Compound, Space group, lab value, Theory, Result
NdNiRu, Imma, -, r²SCAN, density 9.76 g/cm3; decomposition energy ΔEd (compound minus competing phases) -7 meV atom⁻¹; N(EF) 0.75 per eV per atom
MnCr2S4, C2/m, -, r2SCAN+rVV10, density 3.97 g/cm3; decomposition energy ΔEd (compound minus competing phases) 24 meV atom⁻¹; cohesion energy 4.41 eV per atom
YAgPb, P-62m, -, r²SCAN, density 9.09 g/cm3; decomposition energy ΔEd (compound minus competing phases) 20 meV atom⁻¹; cohesion energy 3.77 eV per atom; N(EF) 0.13 per eV per atom
BiSb7Te12, C2/m, -, HSE06+D3, density 7.03 g/cm3; decomposition energy ΔEd (compound minus competing phases) -2 meV atom⁻¹
TaCoSi, Pnma, -, r²SCAN, density 11.38 g/cm3; decomposition energy ΔEd (compound minus competing phases) -119 meV atom⁻¹; cohesion energy 6.46 eV per atom; N(EF) 0.22 per eV per atom
α-SrSiO3, C2/c, density 3.65 g/cm³ (monoclinic), r²SCAN, density 3.65 g/cm3; decomposition energy ΔEd (compound minus competing phases) -57 meV atom⁻¹; cohesion energy 6.25 eV per atom
Th2OsSi2, C2/m, -, r2SCAN+rVV10, density 10.72 g/cm3; decomposition energy ΔEd (compound minus competing phases) 28 meV atom⁻¹; cohesion energy 6.91 eV per atom; N(EF) 0.44 per eV per atom
Sn8Te7S, R3m, -, r2SCAN+rVV10, density 6.21 g/cm3; decomposition energy ΔEd (compound minus competing phases) 21 meV atom⁻¹; cohesion energy 3.31 eV per atom; N(EF) 0.00 per eV per atom